compound; system; theory; remark; result
InGaZnO4 (R3m) with Zr on 6.25% of the Zn sites (7.7×10²⁰ cm⁻³); crystal with Ga and Zn in separate layers, periodic array of neutral dopants, at the undoped r2SCAN lattice, no spin-orbit coupling; TASK on r2SCAN geometries; not checked against measurements; "VBM energy of the doped crystal relative to the pristine VBM, after alignment at the host cores -0.086 eV; unfolded spectral weight of the valence band maximum 80 %; Zr character of the VBM 0.1 %; shift of the conduction band minimum on doping, referenced to the host atomic cores -0.082 eV; unfolded weight at the conduction band edge E_c 99 %; Zr share of the CB edge 0.4 %"
S-substituted GaN (P63mc, N-site dopant fraction 2.08%, dopant density 9.2×10²⁰ cm⁻³); periodic dopants in charge state q = 0, undoped lattice parameters from r2SCAN, w/o SOC; HSE06 on r2SCAN geometries; not checked against measurements; "VBM energy of the doped crystal relative to the pristine VBM, after alignment at the host cores -0.033 eV; unfolded spectral weight of the valence band maximum 99 %; S character of the VBM 1.1 %; shift of the conduction band minimum on doping, referenced to the host atomic cores -0.097 eV; unfolded weight at the conduction band edge E_c 98 %; S share of the CB edge 0.8 %"
InP (F-43m) with Si on 1.56% of the P sites (3.1×10²⁰ cm⁻³); periodic array of neutral dopants, at the undoped r2SCAN+rVV10 lattice, no spin-orbit coupling; r²SCAN; not checked against measurements; "VBM energy of the doped crystal relative to the pristine VBM, after alignment at the host cores 0.104 eV; unfolded spectral weight of the valence band maximum 83 %; Si character of the VBM 5.4 %; shift of the conduction band minimum on doping, referenced to the host atomic cores 0.041 eV; unfolded weight at the conduction band edge E_c 99 %; Si share of the CB edge 0.4 %"
silicon (space group Fd-3m) substitutionally doped with carbon to 2.3×10²⁰ atoms/cm³ (0.463 atomic percent); periodic dopants in charge state q = 0, undoped lattice parameters from r2SCAN, w/o SOC; TASK on r2SCAN geometries; not checked against measurements; "VBM energy of the doped crystal relative to the pristine VBM, after alignment at the host cores -0.001 eV; unfolded spectral weight of the valence band maximum 99 %; C character of the VBM 0.4 %; shift of the conduction band minimum on doping, referenced to the host atomic cores 0.002 eV; unfolded weight at the conduction band edge E_c 98 %; C share of the CB edge 0.5 %"
Cd-substituted InAs (F-43m, 1.56% Cd occupancy on the In site, 2.8×10²⁰ cm⁻³); neutral dopants in a periodic supercell, lattice constants fixed at the undoped r2SCAN+rVV10 values, without SOC; LAK on r2SCAN geometries; not checked against measurements; "VBM energy of the doped crystal relative to the pristine VBM, after alignment at the host cores 0.049 eV; unfolded spectral weight of the valence band maximum 96 %; Cd character of the VBM 1.6 %; shift of the conduction band minimum on doping, referenced to the host atomic cores 0.033 eV; unfolded weight at the conduction band edge E_c 99 %; Cd share of the CB edge 0.5 %"
W-site-doped 2H-WSe2 (P63/mmc) with an atomic ratio Ta/(W + Ta) of 4.17% (6.7×10²⁰ cm⁻³); bulk layered structure, periodically repeated neutral impurities, r2SCAN+rVV10 lattice of the pure host, spin-orbit coupling not included; HSE06 on r2SCAN+rVV10 geometries; not checked against measurements; "VBM energy of the doped crystal relative to the pristine VBM, after alignment at the host cores 0.108 eV; unfolded spectral weight of the valence band maximum 97 %; Ta character of the VBM 3.4 %; shift of the conduction band minimum on doping, referenced to the host atomic cores 0.038 eV; unfolded weight at the conduction band edge E_c 98 %; Ta share of the CB edge 0.5 %"
Ta-doped In2O3 (Ia-3, 6.25% of In sites substituted, 1.9×10²¹ cm⁻³); ordered array of neutral impurities, 6 nearest-neighbor O, pure host's r2SCAN lattice, local symmetry 2, spin-orbit coupling neglected; LAK on r2SCAN geometries; "not checked against measurements; another form is close in energy, and other methods may prefer it; its carriers just fill a band of the ordered array, and might be free in a random alloy"; "VBM energy of the doped crystal relative to the pristine VBM, after alignment at the host cores -0.182 eV; unfolded spectral weight of the valence band maximum 83 %; Ta character of the VBM 0.2 %; shift of the conduction band minimum on doping, referenced to the host atomic cores 0.007 eV; unfolded weight at the conduction band edge E_c 98 %; Ta share of the CB edge 1.5 %"
InGaZnO4 (R3m) with W on 25% of the In sites (3.1×10²¹ cm⁻³); crystal with Ga and Zn in separate layers, periodic array of neutral dopants, at the undoped r2SCAN lattice, no spin-orbit coupling; r²SCAN; "not checked against measurements; dopant states pin the Fermi level, so the carrier count is an estimate"; "VBM energy of the doped crystal relative to the pristine VBM, after alignment at the host cores -0.013 eV; unfolded spectral weight of the valence band maximum 98 %; W character of the VBM 0.2 %; VB edge exchange splitting (minority spin minus majority spin) 0.007 eV; shift of the conduction band minimum on doping, referenced to the host atomic cores 0.111 eV; unfolded weight at the conduction band edge E_c 82 %"
GaAs (space group F-43m) doped with Ge to 1.4×10²¹ cm⁻³ (6.25% substitution of As); periodic dopants in charge state q = 0, undoped lattice parameters from r2SCAN, w/o SOC; LAK on r2SCAN geometries; not checked against measurements; "VBM energy of the doped crystal relative to the pristine VBM, after alignment at the host cores 0.227 eV; unfolded spectral weight of the valence band maximum 92 %; Ge character of the VBM 9.9 %; shift of the conduction band minimum on doping, referenced to the host atomic cores 0.148 eV; unfolded weight at the conduction band edge E_c 96 %; Ge share of the CB edge 2.2 %"
ZnO (hexagonal, P63mc) with 6.25% F occupancy on the O site (2.6×10²¹ cm⁻³); periodic dopants in charge state q = 0, undoped lattice parameters from r2SCAN, w/o SOC; r²SCAN; not checked against measurements; "VBM energy of the doped crystal relative to the pristine VBM, after alignment at the host cores -0.022 eV; unfolded spectral weight of the valence band maximum 83 %; F character of the VBM 0.1 %; shift of the conduction band minimum on doping, referenced to the host atomic cores -0.203 eV; unfolded weight at the conduction band edge E_c 98 %; F share of the CB edge 1.6 %"
Si-substituted InAs (F-43m, 1.56% Si occupancy on the As site, 2.8×10²⁰ cm⁻³); neutral dopants in a periodic supercell, lattice constants fixed at the undoped r2SCAN+rVV10 values, without SOC; r²SCAN; not checked against measurements; "VBM energy of the doped crystal relative to the pristine VBM, after alignment at the host cores 0.059 eV; unfolded spectral weight of the valence band maximum 94 %; Si character of the VBM 2.9 %; shift of the conduction band minimum on doping, referenced to the host atomic cores 0.049 eV; unfolded weight at the conduction band edge E_c 99 %; Si share of the CB edge 0.6 %"
Sb-substituted SiGe (F-43m, 3.7% Sb occupancy on the Si site, 8.7×10²⁰ cm⁻³); neutral dopants arranged periodically in an ordered alloy, fixed undoped r2SCAN cell, without spin-orbit interaction; HSE06 on r2SCAN geometries; not checked against measurements; "VBM energy of the doped crystal relative to the pristine VBM, after alignment at the host cores -0.042 eV; unfolded spectral weight of the valence band maximum 99 %; Sb character of the VBM 3.6 %; shift of the conduction band minimum on doping, referenced to the host atomic cores -0.084 eV; unfolded weight at the conduction band edge E_c 99 %; Sb share of the CB edge 4.3 %"
InGaZnO4 (R3m) doped with fluorine to 7.7×10²⁰ atoms/cm³ (1.56% of the oxygen sites); crystal with Ga and Zn in separate layers, periodic array of neutral dopants, site beside 1 Ga and 3 Zn, at the undoped r2SCAN lattice, site symmetry 3m, no spin-orbit coupling; LAK on r2SCAN geometries; "not checked against measurements; another form is close in energy, and other methods may prefer it"; "VBM energy of the doped crystal relative to the pristine VBM, after alignment at the host cores -0.053 eV; unfolded spectral weight of the valence band maximum 90 %; F character of the VBM 0.2 %; shift of the conduction band minimum on doping, referenced to the host atomic cores -0.043 eV; unfolded weight at the conduction band edge E_c 99 %; F share of the CB edge 0.2 %"
SiGe (F-43m) with P on 1.56% of the Ge sites (3.7×10²⁰ cm⁻³); ordered alloy, periodic array of neutral dopants, at the undoped r2SCAN lattice, no spin-orbit coupling; HSE06 on r2SCAN geometries; not checked against measurements; "VBM energy of the doped crystal relative to the pristine VBM, after alignment at the host cores -0.027 eV; unfolded spectral weight of the valence band maximum 99 %; P character of the VBM 0.5 %; shift of the conduction band minimum on doping, referenced to the host atomic cores -0.053 eV; unfolded weight at the conduction band edge E_c 97 %; P share of the CB edge 2.5 %"
Mg-substituted ZnO (P63mc, Zn-site dopant fraction 1.39%, dopant density 5.9×10²⁰ cm⁻³); periodic dopants in charge state q = 0, undoped lattice parameters from r2SCAN, w/o SOC; LAK on r2SCAN geometries; not checked against measurements; "VBM energy of the doped crystal relative to the pristine VBM, after alignment at the host cores -0.014 eV; unfolded spectral weight of the valence band maximum 99 %; Mg character of the VBM 0.0 %; shift of the conduction band minimum on doping, referenced to the host atomic cores 0.018 eV; unfolded weight at the conduction band edge E_c 100 %; Mg share of the CB edge 0.3 %"
2H-MoTe2 (P63/mmc) containing 1.6×10²¹ cm⁻³ substitutional Ta_Mo defects (12.5% of Mo sites); bulk layered structure, periodically repeated neutral impurities, r2SCAN+rVV10 lattice of the pure host, spin-orbit coupling not included; r2SCAN on r2SCAN+rVV10 geometries; not checked against measurements; "VBM energy of the doped crystal relative to the pristine VBM, after alignment at the host cores 0.137 eV; unfolded spectral weight of the valence band maximum 93 %; Ta character of the VBM 7.8 %; shift of the conduction band minimum on doping, referenced to the host atomic cores 0.088 eV; unfolded weight at the conduction band edge E_c 92 %; Ta share of the CB edge 2.9 %"
W-site-doped 2H-WS2 (P63/mmc) with an atomic ratio Ta/(W + Ta) of 3.12% (5.7×10²⁰ cm⁻³); bulk layered structure, periodically repeated neutral impurities, r2SCAN+rVV10 lattice of the pure host, spin-orbit coupling not included; HSE06 on r2SCAN+rVV10 geometries; not checked against measurements; "VBM energy of the doped crystal relative to the pristine VBM, after alignment at the host cores 0.119 eV; unfolded spectral weight of the valence band maximum 97 %; Ta character of the VBM 2.8 %; shift of the conduction band minimum on doping, referenced to the host atomic cores 0.031 eV; unfolded weight at the conduction band edge E_c 98 %; Ta share of the CB edge 0.5 %"
Ge-substituted InAs (F-43m, 3.12% Ge occupancy on the As site, 5.6×10²⁰ cm⁻³); neutral dopants in a periodic supercell, lattice constants fixed at the undoped r2SCAN+rVV10 values, without SOC; TASK on r2SCAN geometries; not checked against measurements; "VBM energy of the doped crystal relative to the pristine VBM, after alignment at the host cores 0.121 eV; unfolded spectral weight of the valence band maximum 93 %; Ge character of the VBM 6.8 %; shift of the conduction band minimum on doping, referenced to the host atomic cores 0.080 eV; unfolded weight at the conduction band edge E_c 99 %; Ge share of the CB edge 1.6 %"
H-doped In2O3 (Ia-3, 4.17% of O sites substituted, 1.9×10²¹ cm⁻³); periodic dopants in charge state q = 0, undoped lattice parameters from r2SCAN, w/o SOC; TASK on r2SCAN geometries; not checked against measurements; "VBM energy of the doped crystal relative to the pristine VBM, after alignment at the host cores -0.048 eV; unfolded spectral weight of the valence band maximum 94 %; H character of the VBM 0.3 %; shift of the conduction band minimum on doping, referenced to the host atomic cores 0.291 eV; unfolded weight at the conduction band edge E_c 90 %; H share of the CB edge 4.2 %"
GaAs (F-43m) with O on 1.56% of the As sites (3.4×10²⁰ cm⁻³); periodic array of neutral dopants, at the undoped r2SCAN lattice, no spin-orbit coupling; LAK on r2SCAN geometries; not checked against measurements; "VBM energy of the doped crystal relative to the pristine VBM, after alignment at the host cores -0.033 eV; unfolded spectral weight of the valence band maximum 96 %; O character of the VBM 0.4 %"
SnO2 (P42/mnm) with Hf on 4.17% of the Sn sites (1.1×10²¹ cm⁻³); periodic array of neutral dopants, at the undoped r2SCAN lattice, no spin-orbit coupling; r²SCAN; not checked against measurements; "VBM energy of the doped crystal relative to the pristine VBM, after alignment at the host cores 0.000 eV; unfolded spectral weight of the valence band maximum 100 %; Hf character of the VBM 0.0 %; shift of the conduction band minimum on doping, referenced to the host atomic cores 0.159 eV; unfolded weight at the conduction band edge E_c 96 %; Hf share of the CB edge 0.9 %"
germanium (space group Fd-3m) substitutionally doped with tin to 6.8×10²⁰ atoms/cm³ (1.56 atomic percent); regularly spaced neutral dopants, constrained to the pristine r2SCAN cell, no SO coupling, CBM assigned to the L point; TASK on r2SCAN geometries; not checked against measurements; "VBM energy of the doped crystal relative to the pristine VBM, after alignment at the host cores 0.023 eV; unfolded spectral weight of the valence band maximum 99 %; Sn character of the VBM 2.4 %; shift of the conduction band minimum on doping, referenced to the host atomic cores 0.018 eV; unfolded weight at the conduction band edge E_c 99 %; Sn share of the CB edge 1.0 %"
Si-doped In2O3 (Ia-3, 6.25% of In sites substituted, 1.9×10²¹ cm⁻³); ordered array of neutral impurities, 6 nearest-neighbor O, pure host's r2SCAN lattice, local symmetry -3, spin-orbit coupling neglected; LAK on r2SCAN geometries; "not checked against measurements; another form is close in energy, and other methods may prefer it"; "VBM energy of the doped crystal relative to the pristine VBM, after alignment at the host cores 0.012 eV; unfolded spectral weight of the valence band maximum 77 %; Si character of the VBM 0.1 %; shift of the conduction band minimum on doping, referenced to the host atomic cores -0.118 eV; unfolded weight at the conduction band edge E_c 97 %; Si share of the CB edge 2.0 %"
Te-substituted GaAs (F-43m, 3.12% Te occupancy on the As site, 6.9×10²⁰ cm⁻³); periodic dopants in charge state q = 0, undoped lattice parameters from r2SCAN, w/o SOC; HSE06 on r2SCAN geometries; not checked against measurements; "VBM energy of the doped crystal relative to the pristine VBM, after alignment at the host cores -0.056 eV; unfolded spectral weight of the valence band maximum 100 %; Te character of the VBM 2.9 %; shift of the conduction band minimum on doping, referenced to the host atomic cores -0.039 eV; unfolded weight at the conduction band edge E_c 97 %; Te share of the CB edge 0.7 %"
SnO2 (space group P42/mnm) with 3.12% of the Sn atoms replaced by Zr (8.6×10²⁰ cm⁻³); periodic dopants in charge state q = 0, undoped lattice parameters from r2SCAN, w/o SOC; r²SCAN; not checked against measurements; "VBM energy of the doped crystal relative to the pristine VBM, after alignment at the host cores -0.003 eV; unfolded spectral weight of the valence band maximum 100 %; Zr character of the VBM 0.0 %; shift of the conduction band minimum on doping, referenced to the host atomic cores 0.137 eV; unfolded weight at the conduction band edge E_c 95 %; Zr share of the CB edge 0.4 %"
C-substituted InP (F-43m, 3.12% C occupancy on the P site, 6.1×10²⁰ cm⁻³); neutral dopants in a periodic supercell, lattice constants fixed at the undoped r2SCAN+rVV10 values, without SOC; HSE06 on r2SCAN geometries; not checked against measurements; "VBM energy of the doped crystal relative to the pristine VBM, after alignment at the host cores 0.065 eV; unfolded spectral weight of the valence band maximum 99 %; C character of the VBM 2.6 %; shift of the conduction band minimum on doping, referenced to the host atomic cores -0.059 eV; unfolded weight at the conduction band edge E_c 97 %; C share of the CB edge 2.4 %"
P-4m2 Si3Ge with 7.5×10²⁰ N atoms/cm³ occupying 6.25% of the Ge positions; ordered alloy, periodic array of neutral dopants, at the undoped r2SCAN lattice, site symmetry m, no spin-orbit coupling; TASK on r2SCAN geometries; "not checked against measurements; another form is close in energy, and other methods may prefer it"; "VBM energy of the doped crystal relative to the pristine VBM, after alignment at the host cores -0.065 eV; unfolded spectral weight of the valence band maximum 87 %; N character of the VBM 2.1 %; VB edge exchange splitting (minority spin minus majority spin) -0.024 eV; shift of the conduction band minimum on doping, referenced to the host atomic cores -0.005 eV; unfolded weight at the conduction band edge E_c 73 %"
4.5×10²⁰ cm⁻³ As-doped SiC (polytype 3C, F-43m, C-site dopant fraction 0.926%); periodic dopants in charge state q = 0, undoped lattice parameters from r2SCAN, w/o SOC; LAK on r2SCAN geometries; not checked against measurements; "VBM energy of the doped crystal relative to the pristine VBM, after alignment at the host cores 0.009 eV; unfolded spectral weight of the valence band maximum 97 %; As character of the VBM 1.9 %; shift of the conduction band minimum on doping, referenced to the host atomic cores -0.058 eV; unfolded weight at the conduction band edge E_c 99 %; As share of the CB edge 0.9 %"
2H-WS2 (P63/mmc) with Cl on 6.25% of the S sites (2.3×10²¹ cm⁻³); bulk layered crystal, periodic array of neutral dopants, at the undoped r2SCAN+rVV10 lattice, no spin-orbit coupling; TASK on r2SCAN+rVV10 geometries; "not checked against measurements; its carriers are neither clearly free nor bound"; "VBM energy of the doped crystal relative to the pristine VBM, after alignment at the host cores -0.071 eV; unfolded spectral weight of the valence band maximum 98 %; Cl character of the VBM 0.5 %"
Sr-substituted InGaZnO4 (R3m, 25% of the Zn sublattice, 3.1×10²¹ cm⁻³); non-SOC calculation, crystal with distinct Ga and Zn layers, ordered array of charge-neutral dopants, undoped lattice constants from r2SCAN; HSE06 on r2SCAN geometries; not checked against measurements; "VBM energy of the doped crystal relative to the pristine VBM, after alignment at the host cores -0.235 eV; unfolded spectral weight of the valence band maximum 65 %; Sr character of the VBM 1.6 %; shift of the conduction band minimum on doping, referenced to the host atomic cores 0.157 eV; unfolded weight at the conduction band edge E_c 91 %; Sr share of the CB edge 1.2 %"
Si-substituted GaN (P63mc, Ga-site dopant fraction 2.08%, dopant density 9.2×10²⁰ cm⁻³); periodic dopants in charge state q = 0, undoped lattice parameters from r2SCAN, w/o SOC; r²SCAN; not checked against measurements; "VBM energy of the doped crystal relative to the pristine VBM, after alignment at the host cores -0.045 eV; unfolded spectral weight of the valence band maximum 95 %; Si character of the VBM 0.1 %; shift of the conduction band minimum on doping, referenced to the host atomic cores -0.049 eV; unfolded weight at the conduction band edge E_c 100 %; Si share of the CB edge 0.6 %"
C-substituted InAs (F-43m, 1.56% C occupancy on the In site, 2.8×10²⁰ cm⁻³); neutral dopants in a periodic supercell, lattice constants fixed at the undoped r2SCAN+rVV10 values, without SOC; TASK on r2SCAN geometries; "not checked against measurements; its carriers are neither clearly free nor bound"; "VBM energy of the doped crystal relative to the pristine VBM, after alignment at the host cores -0.010 eV; unfolded spectral weight of the valence band maximum 97 %; C character of the VBM 0.1 %"